Relaxed structures from a DFT study of Ga on Zr's site next to N on O's site in ZrO2 (P21/c); at a 3-fold site of O

They can include metastable forms, forms that only their symmetry keeps from distorting, and reference structures, such as a clean host or a free molecule. Many lattices were held, and may come from another functional. Learned potentials proposed many of the starting structures, and made any amorphous part.

A supercell with the defect (1 Ga, 1 N, 47 O and 23 Zr atoms, charge +4), relaxed in r2SCAN:
72
Lattice="-6.0151 5.2249 5.2704 -6.0151 -5.2249 5.2704 3.43 0 10.5114" pbc="T T T"
O -3.43 0.926 3.328
Zr -1.762 -0.219 3.66
Zr -4.639 -2.716 4.166
Zr -4.631 2.334 4.157
O -2.951 -1.688 4.458
O -1.149 1.281 5.126
O -0.651 -1.27 5.336
O -5.796 -1.246 5.372
O -5.741 3.948 5.37
O -3.868 1.661 6.024
O -3.896 -3.489 6.079
Zr -2.226 -2.407 6.363
Zr -7.256 2.798 6.441
Zr -2.231 2.876 6.369
Zr -0.155 0.23 6.597
Zr -5.105 0.213 6.799
O -3.389 -0.876 7.12
O -6.694 -3.869 7.768
O -6.682 1.346 7.798
O -1.288 1.339 7.877
O -6.196 -1.333 8.027
O -1.085 -1.336 7.998
O -6.189 3.877 8.015
O -4.378 -4.296 8.72
O -9.568 0.829 8.725
O -4.29 0.973 8.68
Zr -7.778 -0.223 9.014
Zr -2.667 -0.244 9.015
Zr -5.568 -2.785 9.419
Zr -5.531 2.397 9.456
O -8.989 -1.69 9.773
O -3.843 -1.739 9.772
O -3.913 3.649 9.954
O -7.097 1.272 10.415
O -1.998 1.305 10.431
O -1.494 -1.289 10.617
O -6.649 -1.282 10.658
O 0.446 1.589 11.109
O -4.763 1.735 11.354
O -4.787 -3.62 11.467
Zr -2.982 2.702 11.6
Zr -3.096 -2.396 11.679
Zr -0.79 0.177 12.012
Zr -5.987 0.222 12.057
Zr -11.118 0.254 12.106
O 0.917 -0.942 12.302
O -9.488 -0.961 12.449
O -4.276 -0.877 12.354
O -4.578 4.089 12.78
O -2.353 -3.893 13.034
O -7.614 1.328 13.05
O -2.378 1.306 13.051
O -1.859 3.853 13.182
O -7.124 -1.29 13.268
O -1.926 -1.324 13.25
O -5.226 0.96 13.959
N -4.262 4.322 13.977
Zr -3.503 -0.184 14.241
Zr -8.726 -0.217 14.28
Zr -6.611 2.311 14.64
Zr -6.464 -2.652 14.742
O -4.647 -1.812 14.874
O -4.857 3.715 14.862
O -2.725 -3.933 15.669
O -8.018 1.24 15.697
O -2.833 1.316 15.66
O -7.468 -1.283 15.878
O -5.599 1.792 16.5
Zr -3.908 -2.428 16.842
Zr -6.734 0.264 17.26
O -5.085 -0.905 17.562
Ga -8.52 -0.043 19.655

A supercell with the defect (1 Ga, 1 N, 47 O and 23 Zr atoms, charge +4), relaxed in HSE06:
72
Lattice="-6.0151 5.2249 5.2704 -6.0151 -5.2249 5.2704 3.43 0 10.5114" pbc="T T T"
O -3.419 0.94 3.313
Zr -1.764 -0.219 3.655
Zr -4.628 -2.715 4.168
Zr -4.625 2.334 4.159
O -2.958 -1.669 4.477
O -1.139 1.285 5.118
O -0.657 -1.268 5.341
O -5.804 -1.248 5.378
O -5.755 3.948 5.376
O -3.856 1.65 6.01
O -3.882 -3.501 6.065
Zr -2.226 -2.405 6.363
Zr -7.252 2.791 6.45
Zr -2.239 2.884 6.367
Zr -0.159 0.242 6.586
Zr -5.095 0.213 6.802
O -3.397 -0.89 7.136
O -6.681 -3.87 7.759
O -6.668 1.344 7.795
O -1.265 1.343 7.878
O -6.203 -1.332 8.035
O -1.099 -1.341 8.001
O -6.2 3.875 8.02
O -4.371 -4.287 8.706
O -9.55 0.849 8.708
O -4.281 0.98 8.666
Zr -7.777 -0.224 9.016
Zr -2.668 -0.249 9.012
Zr -5.562 -2.784 9.419
Zr -5.524 2.393 9.461
O -9.001 -1.672 9.792
O -3.849 -1.728 9.786
O -3.909 3.644 9.958
O -7.083 1.273 10.414
O -1.99 1.306 10.432
O -1.503 -1.29 10.621
O -6.66 -1.284 10.664
O 0.45 1.585 11.099
O -4.752 1.719 11.34
O -4.781 -3.629 11.446
Zr -2.98 2.689 11.596
Zr -3.096 -2.393 11.676
Zr -0.781 0.176 12.015
Zr -5.982 0.221 12.063
Zr -11.114 0.256 12.106
O 0.912 -0.955 12.315
O -4.283 -0.894 12.375
O -9.496 -0.968 12.462
O -4.582 4.107 12.793
O -2.338 -3.89 13.03
O -7.601 1.326 13.047
O -2.366 1.304 13.048
O -1.864 3.856 13.192
O -7.138 -1.288 13.275
O -1.932 -1.323 13.256
O -5.218 0.968 13.942
N -4.271 4.321 13.979
Zr -3.502 -0.186 14.24
Zr -8.732 -0.217 14.281
Zr -6.609 2.303 14.639
Zr -6.471 -2.64 14.754
O -4.665 -1.784 14.904
O -4.862 3.723 14.853
O -2.707 -3.93 15.661
O -8.005 1.237 15.691
O -2.818 1.317 15.659
O -7.478 -1.286 15.887
O -5.589 1.782 16.485
Zr -3.912 -2.423 16.84
Zr -6.726 0.266 17.265
O -5.088 -0.913 17.583
Ga -8.519 -0.042 19.654

A supercell with the defect (1 Ga, 1 N, 47 O and 23 Zr atoms, charge +4), relaxed in PBEsol:
72
Lattice="-6.0151 5.2249 5.2704 -6.0151 -5.2249 5.2704 3.43 0 10.5114" pbc="T T T"
O -3.431 0.92 3.331
Zr -1.76 -0.228 3.656
Zr -4.641 -2.722 4.168
Zr -4.632 2.327 4.16
O -2.953 -1.688 4.46
O -1.159 1.283 5.122
O -0.651 -1.265 5.332
O -5.801 -1.245 5.372
O -5.738 3.947 5.38
O -3.867 1.666 6.028
O -3.896 -3.482 6.079
Zr -2.223 -2.399 6.36
Zr -7.248 2.803 6.44
Zr -2.233 2.888 6.367
Zr -0.171 0.243 6.595
Zr -5.107 0.219 6.8
O -3.391 -0.875 7.12
O -6.693 -3.866 7.77
O -6.678 1.348 7.799
O -1.295 1.349 7.88
O -6.198 -1.335 8.026
O -1.091 -1.336 7.996
O -6.19 3.876 8.015
O -4.377 -4.297 8.721
O -9.557 0.837 8.722
O -4.295 0.961 8.682
Zr -2.67 -0.252 9.014
Zr -7.773 -0.229 9.014
Zr -5.575 -2.792 9.421
Zr -5.532 2.39 9.456
O -8.993 -1.689 9.774
O -3.847 -1.742 9.773
O -3.902 3.628 9.935
O -7.094 1.273 10.417
O -1.997 1.302 10.434
O -1.499 -1.288 10.617
O -6.653 -1.28 10.658
O 0.44 1.603 11.122
O -4.762 1.737 11.355
O -4.792 -3.619 11.455
Zr -2.978 2.703 11.597
Zr -3.095 -2.389 11.676
Zr -0.794 0.183 12.014
Zr -5.993 0.23 12.059
Zr -11.119 0.263 12.107
O 0.915 -0.942 12.3
O -9.487 -0.95 12.445
O -4.283 -0.881 12.358
O -4.588 4.097 12.765
O -2.345 -3.885 13.034
O -7.615 1.33 13.046
O -2.378 1.305 13.051
O -1.855 3.847 13.182
O -7.127 -1.287 13.269
O -1.931 -1.324 13.251
O -5.229 0.956 13.957
N -4.256 4.305 13.966
Zr -3.502 -0.191 14.24
Zr -8.725 -0.221 14.28
Zr -6.614 2.306 14.638
Zr -6.473 -2.647 14.751
O -4.656 -1.805 14.885
O -4.849 3.687 14.854
O -2.725 -3.932 15.673
O -8.018 1.238 15.697
O -2.829 1.313 15.662
O -7.473 -1.278 15.882
O -5.595 1.792 16.495
Zr -3.908 -2.417 16.845
Zr -6.731 0.276 17.264
O -5.084 -0.9 17.57
Ga -8.527 -0.048 19.655

A supercell with the defect (1 Ga, 1 N, 47 O and 23 Zr atoms, charge +4), relaxed in RPBE:
72
Lattice="-6.0151 5.2249 5.2704 -6.0151 -5.2249 5.2704 3.43 0 10.5114" pbc="T T T"
O -3.439 0.91 3.347
Zr -1.759 -0.224 3.663
Zr -4.646 -2.717 4.163
Zr -4.636 2.327 4.157
O -2.938 -1.716 4.434
O -1.164 1.281 5.129
O -0.643 -1.266 5.334
O -5.79 -1.242 5.368
O -5.725 3.938 5.379
O -3.878 1.673 6.042
O -3.913 -3.467 6.102
Zr -2.227 -2.402 6.364
Zr -7.253 2.804 6.446
Zr -2.229 2.875 6.37
Zr -0.161 0.235 6.603
Zr -5.114 0.217 6.799
O -3.38 -0.854 7.097
O -6.706 -3.866 7.773
O -6.697 1.348 7.805
O -1.302 1.342 7.882
O -6.187 -1.336 8.023
O -1.084 -1.335 7.996
O -6.178 3.875 8.017
O -4.391 -4.315 8.741
O -9.587 0.804 8.747
O -4.301 0.962 8.696
Zr -7.777 -0.231 9.015
Zr -2.67 -0.245 9.013
Zr -5.574 -2.791 9.418
Zr -5.536 2.393 9.459
O -3.837 -1.755 9.751
O -8.978 -1.711 9.753
O -3.904 3.635 9.936
O -7.11 1.267 10.419
O -2.004 1.299 10.431
O -1.49 -1.286 10.616
O -6.64 -1.281 10.655
O 0.443 1.595 11.12
O -4.777 1.755 11.377
O -4.791 -3.615 11.49
Zr -2.979 2.706 11.596
Zr -3.098 -2.391 11.679
Zr -0.793 0.178 12.013
Zr -5.993 0.226 12.057
Zr -11.121 0.257 12.107
O -4.268 -0.855 12.329
O 0.922 -0.931 12.295
O -9.478 -0.947 12.43
O -4.577 4.096 12.765
O -2.358 -3.883 13.025
O -7.626 1.331 13.049
O -2.39 1.305 13.054
O -1.919 -1.323 13.248
O -1.842 3.838 13.166
O -7.111 -1.292 13.262
O -5.237 0.947 13.983
N -4.26 4.34 13.972
Zr -3.505 -0.187 14.24
Zr -8.72 -0.221 14.278
Zr -6.615 2.314 14.64
Zr -6.456 -2.66 14.735
O -4.623 -1.854 14.832
O -4.877 3.752 14.871
O -2.741 -3.936 15.675
O -8.028 1.239 15.696
O -2.848 1.313 15.663
O -7.454 -1.279 15.87
O -5.606 1.808 16.515
Zr -3.905 -2.429 16.839
Zr -6.733 0.271 17.252
O -5.072 -0.889 17.535
Ga -8.499 -0.047 19.652
